1. Ba₂Li₃Al (Cm, no. 8): HSE06 theoretical E_gap 0.00 eV
2. chalcopyrite CdSnAs2 (I-42d), +3% uniaxial strain along [110]: HISS mean atomic volume 28.1 Å3/atom
3. Ba₂CN₂BrCl (Cm, no. 8): HSE06 electron band mass 0.46 mₑ
4. LaTi₂Zn₄ (I4/mmm, no. 139): PBEsol E_f -0.29 eV atom⁻¹
5. ordered ZnS₀.₅Se₀.₅ (P-4m2, no. 115), at p = 4.5 GPa: HSE06 mean atomic volume 20.3 Å3/atom
6. MoPtNi₂ (I4/mmm, no. 139): LDA density of states within about 0.2 eV of the Fermi energy 0.818 states/eV per atom, average electron speed at the Fermi level 3.410 10⁵ m/s
7. K₄Na₂Li₂TeSe₃ (Fmm2, no. 42): PBEsol mean atomic volume 27.7 Å3/atom
8. LaAlSeS (Pm, no. 6): HSE06 theoretical E_gap 0.73 eV
9. Y₂ScZrP₄ (P2/m, no. 10): r2SCAN density of states within about 0.2 eV of the Fermi energy 0.210 states/eV per atom
10. CdPb₂As₂ (R-3m, no. 166): HSE06 (remark: doubtful: it includes the strain energy of another functional's geometry) E_f -0.04 eV atom⁻¹
11. FePtNi₁₀ (C2/m, no. 12), under uniaxial strain of -2.4% in the [010] direction: PBEsol+SOC magnetic moment 0.77 μ_B/atom
12. Mg₂HgZnTe₄ (R3m, no. 160): PET-MAD-S 1.6 (machine-learned potential) mean atomic volume 32.8 Å3/atom
13. SrNiAgZn (R3m, no. 160): PBEsol+DMFT long-time d-shell moment in the paramagnet (maximum over sites) 0.063 μ_B, maximum short-time (τ = 0) d-shell moment 0.882 μ_B, quasiparticle mass renormalization 1.169
14. Li₃PO₄ (I-42m, no. 121): optB86b-vdW E_f -2.55 eV atom⁻¹ [expt.: Li3PO4 (phase not stated): formation enthalpy = -2095.8 kJ/mol (298.15 K)]
15. 1T-HfS2 (P-3m1), +3% uniaxial strain along [1-100]: r2SCAN+D3(BJ) ΔE vs. the undeformed cell 8.624 meV per atom, longitudinal stress in uniaxial tension (+) or compression (−) 4.219 GPa
16. ilmenite-type MnNiO₃ (R-3, no. 148), -1% (0001) biaxial strain: optB88-vdW+U largest atomic spin magnetic moment 2.904 μ_B [expt.: unstrained MnNiO3 (R-3): ordered moment = 2.2 μB (for Mn, neutron diffraction)]